Calculated properties

At the r2SCAN level, an O atom (bonded to 2 In and 1 Ga at 1.83 to 2.20 Å) in amorphous multicomponent oxide with In, Ga and Zn cations in a mole ratio of 10:1:1 (defect-free, quenched sample 5) (remark: such values missed their lab check; a learned potential made the glass) shows a C_Q(¹⁷O) of 4.19 MHz and an asymmetry parameter η of the electric field gradient tensor of 0.53.
According to DD-r²SCAN, a molybdenum-for-indium substitution next to an oxygen self-interstitial (Mo_In–O_i) in bixbyite indium oxide (in its lowest form at each charge) (remark: not checked against measurements) has a relaxation volume (charge state +1, electron reservoir at the VBM) of 1.7 Å^3, a relaxation volume for q = +1, EF at the CBM of 7.4 Å^3, a lowest (most negative or least positive) strain derivative of the formation energy among defect orientations, (001) biaxial tension, charge state +1, Fermi level at the valence band maximum of -47 meV/%, an upper bound over defect orientations of the formation energy change per unit tensile biaxial strain in the (001) plane, charge +1, Fermi level at VBM of -4 meV/%, a rate of change of the formation energy with uniaxial-stress tensile strain along [110], q = +1, Fermi energy at the valence band edge, lowest value over orientations of -48 meV/% and a strain coefficient of the formation energy (tension positive) for uniaxial loading along [110] with free lateral relaxation, most positive over orientations, charge +1, Fermi level at EV of 45 meV/%.
At the r²SCAN on HSE06 geometries level, Al on Si's site next to B on Si's site in Si2N2O (Cmc21) (charge +1, spin 3/2, about C1 symmetry, nucleus: N with 1 B at 1.66 Å and 2 Si at 1.81 to 1.82 Å, 2.58 Å from the atom with the most spin) shows a ¹⁴N quadrupole coupling constant e²qQ/h of 2.94 MHz and a net spin within the atom's Voronoi cell of 0.699 electrons.
According to transition-state theory with Eckart tunneling on r²SCAN-D4//ωB97X-D3(BJ), the gas-phase ligand exchange Pt(CH3)2(cod) + SiH(CH3)3 ⟶ PtH(CH3)(cod) + Si(CH3)4 (cod: 1,5-cyclooctadiene) (remark: not checked against measurements; part of the path wasn't followed, so the barrier may be higher) has a log10 k_HPL at 100 °C (k in cm³/molecule/s) of -28.8, a log10 k_HPL at 200 °C (k in cm³/molecule/s) of -26.1, a log10 k_HPL at 300 °C (k in cm³/molecule/s) of -24.3 and a log10 k_HPL at 400 °C (k in cm³/molecule/s) of -23.1.
According to PBEsol, a 6-atom Ta cluster on the bare RuAl(110) surface (lowest heaped or upright form) has a shortest Ta-Ta bond length in the cluster of 2.65 Å, a shortest distance to a surface Ru atom of 2.41 Å, a cluster charge by Bader (QTAIM) partitioning of 1.31 e, a ms of the cluster (Hirshfeld, net) of 0.0 Bohr magnetons and a binding energy of the cluster to the surface, relative to the free cluster in the same frozen geometry (positive if bound) of 21.79 eV.
According to transition-state theory on r²SCAN+rVV10, the etch step (*Ge)3GeBr + H(g) → (*Ge)2GeHBr + *Ge• (H• breaking the Ge-Ge back bond) on Br-terminated Ge(111) (one Br per surface Ge atom) (1.25 nm² cell) (remark: this method missed its lab check on barriers; a lower path may exist; for an etchant aimed at that atom, though a free one may go elsewhere; semilocal DFT tends to lower or remove radicals' barriers; the saddle may be that of another motion) has a log10 of the reaction rate per free site in s⁻¹ from the gas phase at 1 Torr and 25 °C of 2.1, a log10 of the reaction rate per free site in s⁻¹ from the gas phase at 1 Torr and 250 °C of 3.5 and a log10 of the reaction rate per free site in s⁻¹ from the gas phase at 1 Torr and 600 °C of 4.2.
According to r²SCAN ΔSCF on r²SCAN+rVV10 geometries, a C atom (bonded to 2 H and 2 C) of intact adsorbed EtCOOH on clean Co(0001) surface (coverage 1.19 per nm²) (remark: not checked against measurements) has an initial-state part of the C 1s shift (relative to C bonded to 2 H and 2 C in gaseous EtCOOH, after adding the adsorbate-free surface's work function) of 1.62 eV.
According to r2SCAN, a Ga atom (bonded to 4 O at 1.79 to 1.92 Å) (the lower in coupling of 2 such) in amorphous Ga-Zn oxide (Ga:Zn = 2:1) (defect-free, quenched sample 7) (remark: such values missed their lab check; a learned potential made the glass) has a nuclear quadrupole coupling constant C_Q of ⁷¹Ga of -20.5 MHz and an asymmetry parameter η of the electric field gradient tensor of 0.63.
At the r²SCAN ΔSCF level, substitutional gold next to substitutional selenium (Au_Si–Se_Si) in c-silicon (charge -1, atom: Se with 3 Si at 2.42 Å and 1 Au at 2.73 Å, part of the defect) (remark: such values missed their lab check, which had only other elements; one k-point can split like atoms by about 0.3 eV; less sure, as charge may have moved towards the hole) shows a ΔEB(Se 3d) relative to Se_Si (q = 0) of 0.04 eV and a final-state component of the Se 3d CLS (vs. Se_Si with q = 0) of 0.21 eV.
According to harmonic transition-state theory on optB88-vdW//rev-vdW-DF2, the reaction (CH3)2NNH2* + O* → CH3N(CH2)NH2* + OH* on Ru(0001) precovered with 9.8 O per nm² (1.02 nm² cell) (remark: the same calculation in rev-vdW-DF2 missed its lab check on clean surfaces' barriers; may be too fast, as any rise to the separated fragments isn't counted) has a log10 of the forward reaction rate per site in s⁻¹ at unit coverages and 200 °C of 1.9, a log10 of the forward reaction rate per site in s⁻¹ at unit coverages and 300 °C of 4.0 and a log10 of the forward reaction rate per site in s⁻¹ at unit coverages and 400 °C of 5.5.
At the BEEF-vdW on rev-vdW-DF2 geometries level, an ordered monolayer of the phosphonic acid C10H6F17O3P (R-PO(OH)2 → RPO3H* + H*, R = 1H,1H,2H,2H-perfluorodecyl, H* on a surface anion) on bare (1-102)-oriented α-Al2O3 substrate (2.74 molecules per nm², 2 per cell) (remark: not checked against measurements; protons moved, so the layer isn't quite the equation's product) shows a monolayer formation energy per molecule from the uncoated substrate and the vapor (negative values favorable) of -4.35 eV.
According to TASK on r²SCAN geometries, Zr-doped α-Ga2O3 (space group R-3c), 1.56% Zr on the Ga sublattice, 6.5×10²⁰ cm⁻³ (periodic array of neutral dopants, at the undoped r2SCAN lattice, no spin-orbit coupling) (remark: not checked against measurements) has a carrier group velocity at the Fermi surface divided by that of the pristine host band, corrected for the array's zone folding of 0.98, an unfolded-band spectral weight at kF of 98 %, a relative Zr weight in the band's Fermi-surface states of 0.5 % and a band weight on replaced host atom (undoped, at FS) of 0.9 %.
At the harmonic transition-state theory on RPBE//rev-vdW-DF2 level, the reaction Hf(CpH)(NH2)Cl* → Hf(CpH)Cl* + NH2* on Hf/N-terminated HfN(100) shows a log10(k1/s⁻¹), forward step, T = 200 °C of 0.8, a log10(k1/s⁻¹), forward step, T = 300 °C of 2.9, a log10(k1/s⁻¹), forward step, T = 400 °C of 4.3 and a log10 of the site-normalized backward rate constant in s⁻¹ at unit coverages, 300 °C of 9.8.
According to LAK on r²SCAN geometries, an In atom (neighbours O at 2.11, 2.15, 2.25, 2.30 and 2.55 Å; H at 1.80 Å; nearest metal In at 3.15 Å; 1.8 Å from the defect) at an O vacancy holding one H (charge -1; as H on metal; the missing O was bonded to 4 In; nearest metals In at 1.9 Å, In at 1.9 Å, In at 2.2 Å, In at 2.7 Å and In at 3.9 Å) in amorphous multicomponent oxide with In, Ga and Zn cations in a mole ratio of 4:1:1 (remark: such values missed their lab check, which had only other elements; a learned potential made the glass; it may ionize in a larger cell; metals trap two of the electrons, and in HSE06 such forms are almost never as stable as charge +1) has a C_Q (e²qQ/h) of ¹¹⁵In of -297 MHz and an asymmetry parameter η of the electric field gradient tensor of 0.82.
At the r2SCAN level, an O atom (bonded to 3 Ga; 3.23 Å from the defect) at an O vacancy holding one H (charge -1; as H on metal; the missing O was bonded to 3 Ga; nearest metals Ga at 1.4 Å, Ga at 1.5 Å, Ga at 2.6 Å, Ga at 2.8 Å and Ga at 3.4 Å) in Ga2O3 (amorphous) (remark: not checked against measurements; a learned potential made the glass; the structure isn't a minimum in HSE06; metals trap two of the electrons; without the cell's charged background, about 0.2 eV higher per unit of positive charge; with the core hole its sign may differ) shows an initial-state contribution to the O 1s binding energy shift from the average over O atoms in the defect-free film of -0.30 eV and an initial-state contribution to the O 1s binding energy shift, referenced to the same atom with no defect present of -0.43 eV.
According to rev-vdW-DF2, Mo(NH2)(CO)4* dissociation to Mo(CO)4* + NH2* on β-Mo2N(001) (Mo/N termination) (remark: this method missed its lab check; a ligand is bound by another atom than usual) has an activation energy (Ea) relative to the adsorbed reactant state of 0.82 eV.
At the PBEsol (partly with r²SCAN force constants) + T-matrix level, F on P's site in zinc-blende GaP (F-43m) (charge +2, F relaxed off the site) (remark: not checked against measurements; the defect's scattering is probably a little low; a charged defect's resonance can depend on the cell's size) shows a frequency of the lowest phonon-scattering resonance, sharp or broad, determined from scattering phase shifts of 2.2 THz.
At the optB88-vdW//rev-vdW-DF2 level, the reaction AlH(N(CH3)2)* → Al(N(CH3)2)* + H* on Al/Cu-terminated η2-CuAl(001) (axes b < c < a) (remark: this method puts whole depositions too far uphill) shows a ΔrE for separately adsorbed species of 0.24 eV.
According to PBEsol, AlN in the flat-layer P6_3/mmc-type hexagonal structure (planarity imposed), 33.3% of cation sites occupied by Y (clamped to the wurtzite phase's (0001) plane at -1% biaxial strain, one quasi-random Al32Y16N48 cell) (remark: not checked against measurements) has a cell parameter a of 3.317 Å and a c-axis lattice parameter of 4.946 Å.
According to HSE06-D3(BJ)//r²SCAN+rVV10, the reaction Al* + N2H4(g) → Al(N2H4)* at the added Al atom (originally bonded to 5 F) on α-AlF3(01-12) with one added AlF3 unit (1.92 nm² cell) (remark: not checked against measurements; a state may be metastable) has a reaction energy of ligand uptake of -2.01 eV.
At the RPBE//rev-vdW-DF2 level, the elementary step AlHCl2* → AlHCl* + Cl* on D0₂₃-type ZrAl3(110) with Al termination (remark: this method puts whole depositions too far uphill) shows a ΔrE for separately adsorbed species of 0.04 eV.
According to LC-ωPBE-D3(BJ)/SMD//B3LYP-D4, HF2⁻-mediated Si–N bond breaking in the Si(OH)3-NH2 cluster model of silicon nitride in water (4 further explicit waters, etchant at 1 mol/L, associative path) (remark: this method missed its lab check) has a Gibbs free energy of the reactant complex relative to the separated reactants at 25 °C of 0.9 kJ/mol, a Gibbs free energy of the first transition state (Si-F bond formation) relative to the separated reactants at 25 °C of 26.3 kJ/mol, a ΔG(separated reactants → intermediate adduct) at 25 °C of -29.4 kJ/mol, a ΔG_TS2 relative to the free reactants (Si-N breaking, T = 25 °C) of -8.7 kJ/mol and a free energy of the product complex with respect to the isolated reactants at 25 °C of -29.2 kJ/mol.
At the DD-r²SCAN level, a rhodium-for-titanium substitution (Rh_Ti) in rutile titanium dioxide (P42/mnm) (net spin 2 μB at charge +1 and 1 μB at charge 0, in a metastable form at charge +1 and 0) (remark: depends on the cell's size; such values missed their lab check) shows a vertical PL energy, conduction band electron captured by the defect at q = +1 of 1.87 eV and a vertical absorption energy for exciting an electron from the defect at charge 0 to the conduction band of 3.22 eV.
At the r²SCAN+rVV10 level, one H atom on free-standing monolayer h-BN with a six-atom hole (one ring) whose 6 rim atoms each carry one H (remark: a lower path may be missing; changing places with one of the sheet's atoms may be far easier; changing places with one of the sheet's atoms is probably far easier) shows a ZPE correction to the sheet-crossing activation energy from the adsorbed state of -0.17 eV.